Computed values

Formula & Space group & Functional & Result & measured \\
\hline
Sc-Os-Pt compound Sc$_{8}$OsPt$_{2}$ & C2/m & r²SCAN & density 6.92 g/cm³; energy above competing phases -5 meV/atom; cohesive energy 5.41 eV/atom; states at Fermi level 1.09 per eV per atom & - \\
Ag$_{4}$GeTe$_{4}$ & Cmcm & r²SCAN & density 6.46 g/cm³; energy above competing phases 46 meV/atom; cohesive energy 2.77 eV/atom; states at Fermi level 0.04 per eV per atom & - \\
CaZn(CO3)2 & R-3 & r²SCAN & density 3.50 g/cm³; energy above competing phases 1 meV/atom; cohesive energy 5.59 eV/atom & density 3.45 g/cm³ (minrecordite, given as specific gravity) \\
Hf2Zn3 & I4/mmm & r²SCAN & density 10.86 g/cm³; energy above competing phases 91 meV/atom; cohesive energy 3.61 eV/atom; states at Fermi level 0.61 per eV per atom & - \\
AlSiCN & P3m1 & r2SCAN+rVV10 & density 3.25 g/cm³; energy above competing phases 39 meV/atom; cohesive energy 6.23 eV/atom & - \\
yttrium osmium oxide Y$_{6}$OsO$_{12}$ & R$\bar{3}$ & r²SCAN & density 5.93 g/cm³; energy above competing phases -17 meV/atom; cohesive energy 6.84 eV/atom & - \\
SrAg12 & I4/mmm & r²SCAN & density 9.11 g/cm³; energy above competing phases 20 meV/atom; cohesive energy 2.85 eV/atom; states at Fermi level 0.30 per eV per atom & - \\
Ti4WIr3 & Im-3m & r²SCAN & density 13.18 g/cm³; energy above competing phases 9 meV/atom; cohesive energy 6.80 eV/atom; states at Fermi level 0.60 per eV per atom & - \\
Ba5Au4 & Cmce & GGA-PBEsol & density 8.02 g/cm³; energy above competing phases 8 meV/atom; states at Fermi level 0.66 per eV per atom & - \\
Sc$_{2}$Br$_{2}$Cl & C2/m & r²SCAN & density 3.37 g/cm³; energy above competing phases 1 meV/atom; cohesive energy 4.16 eV/atom & - \\
La-Ga-Pb compound La$_{2}$Ga$_{2}$Pb$_{3}$ & C2/m & r²SCAN & density 8.52 g/cm³; energy above competing phases 155 meV/atom; cohesive energy 3.65 eV/atom; states at Fermi level 0.55 per eV per atom & - \\
AgCuHgSnTe$_{4}$ & I$\bar{4}$ & r2SCAN+rVV10 & density 6.61 g/cm³; energy above competing phases 10 meV/atom; cohesive energy 2.85 eV/atom & - \\